DFT results

## Ge (germanium), Ta interstitial
r2SCAN with HSE06 band edges results
remark: a lower state may be missing; this method missed its lab check
q_min (lowest stable charge state): 0.00 e

## gaseous i-C4H10, name: isobutane
ωB97M-V//ωB97X-D3(BJ) results
E(cation, optimized) − E(cation, neutral geometry): -0.97 eV

## non-crystalline Ga2O3, one He atom, at one cell's bottleneck, in a ring of 4 Ga and 4 O atoms, centred 1.59 Å from the nearest atom of the undisturbed glass, closest contact He to O 2.06 Å
r2SCAN+rVV10 results
remark: not checked against measurements; a learned potential made the glass
bottleneck energy of the easiest permeation path through the glass, relative to the permeant in vacuum: 1.39 eV
diffusion activation energy ED (maximum along the most favourable pathway through the glass, measured from the most stable site): 1.31 eV
change in the permeation barrier due to zero-point motion: 0.08 eV

## gas-phase dissociative ionization e⁻ + SiEt(NMe2)2 → SiEt(NMe2) + NMe2⁺ + 2 e⁻
B2GP-PLYP-D3(BJ)//ωB97X-D3(BJ) results
remark: not checked against measurements; a ground state's spin is unsure; the ion is taken intact, though it has a lower isomer
thermochemical reaction threshold ΔE(0 K): 11.09 eV